Simulation summary

## RbTaTeO6 [P4122]
DFT (r2SCAN) results
formation enthalpy: -2.15 eV per atom

## As<sub>4</sub>CrIn<sub>2</sub>Sn(102) [No. 121]
RPBE results
remark: relaxed again to a c axis 11% longer than its try's
RPBE-calculated hydrogen adsorption energy ΔE_H*: 0.40 eV

## NiTi13Ge2O32 [Immm]
r²SCAN+U results
V/N: 10.2 Å^3/atom

## CaCu<sub>2</sub>LaSi<sub>3</sub>SrZn [No. 186]
DFT (r2SCAN) results
crystallographic density D<sub>x</sub>: 4.61 g/cc
decomposition energy ΔE<sub>d</sub> (compound minus competing phases): 12 meV atom⁻¹
cohesive energy (E<sub>coh</sub>): 4.00 eV per atom
electronic DOS g(E<sub>F</sub>): 0.23 per eV per atom

## O<sub>8</sub>VYZr<sub>2</sub> [No. 13]
DFT (r2SCAN) results
magnetization M: 0.00 Bohr magnetons per atom

## CoGa<sub>5</sub>Tm [No. 123], hydrogen interstitial
DFT (r2SCAN) results
remark: 4f moments left out
binding energy of an extra hydrogen atom to the host lattice: -0.63 eV
excess volume of the cell with one added H atom over the pristine cell: 3.4 Å³
difference in total cell magnetic moment (with minus without one interstitial H atom): 0.00 μ_B

## BaBe(PO4)F [P21/c]
DFT (r2SCAN) results
decomposition energy ΔE<sub>d</sub> (compound minus competing phases): 32 meV atom⁻¹

## Ta4VW2SnS2 [P4/mmm]
DFT (r2SCAN) results
shear modulus G: 35 GPa
Young's modulus (Y): 95 GPa

## Ag<sub>3</sub>BaO<sub>12</sub>Ta<sub>3</sub>Zn [No. 148]
DFT (r2SCAN) results
formation enthalpy: -2.14 eV per atom

## ErScNi [Pnma], (010) surface, no spin
DFT (r2SCAN) results
work function: 3.26 eV

## Ca<sub>5</sub>Co<sub>2</sub>O<sub>24</sub>Se<sub>8</sub>Tl [No. 5]
r²SCAN+U results
compression modulus: 50 GPa

## Ag<sub>2</sub>S [No. 224]
r²SCAN+rVV10 results
magnetization M: 0.00 Bohr magnetons per atom